compound & symmetry & system & method & mean lattice thermal conductivity at 300 K by the Boltzmann equation in a learned potential [W/(m K)] & lattice thermal conductivity in its best direction at 300 K by the Boltzmann equation in a learned potential [W/(m K)] & lattice thermal conductivity in its worst direction at 300 K by the Boltzmann equation in a learned potential [W/(m K)] & ratio of the best direction's lattice thermal conductivity to the worst's at 300 K by the Boltzmann equation in a learned potential & mean lattice thermal conductivity with one isotope of each element at 300 K by the Boltzmann equation in a learned potential [W/(m K)] & mean width of the phonons, as a share of their frequency, at 300 K by the Boltzmann equation in a learned potential [%] \\
\hline
RbZnF3 & Pm-3m & temperature: 300 & Boltzmann equation in PET-MAD, on a structure that the potential relaxed and DFT didn't & 3.68 & 3.68 & 3.68 & 1.00 & 3.70 & 4.30 \\
NbNaO$_2$ & P-6m2 & temperature: 300 & Boltzmann equation in PET-MAD, on a structure that the potential relaxed and DFT didn't & 29.92 & 39.67 & 10.42 & 3.81 & 29.93 & 1.05 \\